Computed values

(0001)-oriented α-Al2O3 with its surface hydroxylated to 15.3 bridging OH per nm², surface O atom (bonded to 2 Al, and to Zn of the adsorbate; level with the adsorbate-free surface's top heavy atom; one of 2 alike) beside the adsorbed product of the step O-H* + O-ZnEt* → (O)2Zn* + C2H6 (earlier: ZnEt2 binds at O-H and loses Et as C2H6), coverage 0.73 per nm²; r2SCAN ΔSCF on r2SCAN+rVV10 geometries (remark: its lab check passed, but had no case like this; the product may have lower forms); O 1s BE (vs. E_vac of the adsorbate-free surface, one-point calibration to experiment): 533.74 eV; binding energy offset of the oxygen 1s photoemission peak from the substrate's own peak: -0.50 eV; initial-state O 1s chemical shift referenced to the substrate signal: -0.66 eV; screening component of the substrate-referenced oxygen 1s binding-energy shift: 0.16 eV
amorphous In-Ga-Zn oxide (In:Ga:Zn = 3:1:1), In atom (with a share of the trapped electrons; neighbours O at 2.05, 2.14, 2.26 and 2.26 Å; nearest metal In at 3.01 Å; 1.89 Å from the defect) at an O vacancy (charge 0; the missing O was bonded to 3 In; nearest metals In at 1.7 Å, In at 1.9 Å, In at 2.0 Å, In at 3.6 Å and Zn at 3.7 Å); r²SCAN (remark: such values missed their lab check, which had only other elements; a learned potential made the glass); ¹¹⁵In quadrupole coupling C_Q (eQV_zz/h): -176 MHz; quadrupole asymmetry parameter η: 0.32
monoclinic hafnia (space group P21/c), H at an interstitial site neighboring a Nb-on-Hf substitution (H_i–Nb_Hf), net spin 1 μB at charge +1 and 0 μB at charge 0, in a metastable form at charge +1; HSE (remark: a lower electronic state was found; one vibration describes it poorly; such barriers missed their lab check, and real ones can be far lower); height of the crossing point above the initial-state minimum in the configuration coordinate diagram, electron capture at q = +1: 0.03 eV; Marcus electron-capture barrier, q = +1: 0.02 eV
CH2NH(a) → CHNH(a) + H(a) on RuAl(110)-Al/Ru; harmonic transition-state theory on r2SCAN+rVV10//rev-vdW-DF2 (remark: the same calculation in rev-vdW-DF2 missed its lab check on barriers; the slab's lower magnetic state isn't used); log₁₀ of the forward rate constant k_f (s⁻¹) at 200 °C: 13.0; log₁₀ of the forward rate constant k_f (s⁻¹) at 300 °C: 13.1; log₁₀ of the forward rate constant k_f (s⁻¹) at 400 °C: 13.1; log10 of the reverse rate constant in s⁻¹ at 300 °C, per site at unit coverages: 6.7; log10 γ at 300 °C, γ = reaction probability per gas-surface collision: 0.0
the aqueous cleavage of the Si-Ge bond of Si(OH)2F-GeH3 (a cluster model of SiGe) by water, 3 further explicit waters, in pure water, associative path; ωB97M-V/SMD//B3LYP-D4 (remark: this method missed its lab check; ωB97M-V's barriers for Ge and SiGe are far above those from measured etch rates); gas-phase ΔE_el part of the activation Gibbs energy at 25 °C: 73.9 kJ/mol; continuum solvation term of the activation Gibbs energy ΔG‡ at 25 °C: -51.5 kJ/mol; ZPE contribution to ΔG‡ at 25 °C: 2.6 kJ/mol; thermal enthalpy correction to ΔG‡ (excluding ZPE) at 25 °C: -2.9 kJ/mol; entropic contribution (−TΔS‡) to the Gibbs free energy of activation at 25 °C: 48.8 kJ/mol
reaction Cu(Me-amd)* → Cu* + Me-amd* on Al-terminated θ-CuAl2(001) precovered with 21.9 Cu per nm², 1.46 nm² cell, Me-amd: N,N'-dimethylacetamidinate; rev-vdW-DF2 (remark: this method missed its lab check on clean surfaces' barriers; the layer has a lower arrangement that the search missed; the barrier may be too high, as the path starts above the reactants' lowest state; the surface itself rearranges; counts from the reactant's rearranged layer; the top may be too high, as its layer is in a higher form than the reactant's; the layer is metastable; the clean surface was searched harder than the layer; the clean surface's value is doubtful); E_TS(covered) − E_TS(clean), both relative to the gas phase: 0.41 eV
zinc-blende gallium arsenide, Mg-on-Ga substitution neighboring As on the Ga site (Mg_Ga–As_Ga), in its lowest form at each charge; HSE; ε(0/-1) − E_VBM at ΔV/V = -1.5% (hydrostatic): 1.073 eV; ε(0/-1) − E_VBM at ΔV/V = +1.5% (hydrostatic): 1.023 eV; E_v-referenced 0/-1 charge-state transition energy at -2% biaxial strain in the (001) plane, most favourable orientation: 0.986 eV; E_v-referenced 0/-1 charge-state transition energy at +2% biaxial strain in the (001) plane, most favourable orientation: 0.859 eV; thermodynamic transition level (0/-1) relative to the valence band maximum, uniaxial stress along [110] giving -1% strain, energetically preferred orientation: 0.983 eV; thermodynamic transition level (0/-1) relative to the valence band maximum, uniaxial stress along [110] giving +1% strain, energetically preferred orientation: 0.991 eV
wurtzite InN (space group P63mc), Pb on In's site; DD-RSH-CAM + a hydrogenic model with r2SCAN's band mass (remark: an unsure finite-size correction; spin-orbit coupling matters here, and is left out; this method missed its lab check); trap level E_t − E_v (+/0): 0.68 eV; trap depth E_c − E_t (+/0): 0.00 eV
the reaction Ir(hfac)* + H* → Ir* + Hhfac* on Ir(111), Hhfac: hexafluoroacetylacetone (enol), hfac: hexafluoroacetylacetonate; harmonic transition-state theory on rev-vdW-DF2 (remark: this method missed its lab check on barriers; only an estimate, as no saddle converged); log10(k_f/s⁻¹) at 200 °C, per site at unit coverages: -4.4; log10(k_f/s⁻¹) at 300 °C, per site at unit coverages: -1.8; log10(k_f/s⁻¹) at 400 °C, per site at unit coverages: 0.0; log10 of the reverse rate constant in s⁻¹ at 300 °C, per site at unit coverages: 4.4
ZrO2(001) (monoclinic, hydroxylated, bridging OH at 7.5 nm⁻²), surface Zr atom (bonded to 6 O, and to O of the adsorbate; 1.1 Å below the adsorbate-free surface's top heavy atom) beside the adsorbed product of the step O-Hf(NMe2)3* + H2O → O-Hf(NMe2)2(OH)* + HNMe2 (earlier: Hf(NMe2)4 binds at O-H and loses NMe2 as HNMe2), coverage 0.93 per nm²; r2SCAN ΔSCF on r2SCAN+rVV10 geometries (remark: its lab check passed, but had no case like this; its calibration, in a metal, may not carry over; the product may have lower forms; less sure for a transition metal in a compound); Zr 3d5/2 BE (vs. E_vac of the adsorbate-free surface, one-point calibration to experiment): 186.55 eV
low-cristobalite SiO2(101) with 4.9 F per nm², ligand transfer F* + HfCl4 → Cl* + HfFCl3, which hands Cl to a top Si atom (originally bonded to 3 O and 1 F), 1.63 nm² cell; r2SCAN+rVV10 (remark: this method missed its lab check on barriers; a higher saddle may lie on the way); ΔE‡ relative to the adsorbed state: 0.99 eV; saddle-point energy relative to the separated reactants: 0.54 eV; energy barrier of the back reaction from the adsorbed products: 0.71 eV; overall energy barrier, desorption included (largest energy rise from any state to any later state): 0.99 eV
Ga2O3 (space group R-3c), corundum-type structure, in shear on (0001) along [-1100], other stresses relaxed; r²SCAN; E_strain at shear strain γ = 1.4%: 0.5 meV atom⁻¹; E_strain at shear strain γ = 3.5%: 3.2 meV atom⁻¹; E_strain at shear strain γ = 7%: 12.7 meV atom⁻¹; E_strain at shear strain γ = 10.5%: 27.9 meV atom⁻¹; E_strain at shear strain γ = 14%: 48.6 meV atom⁻¹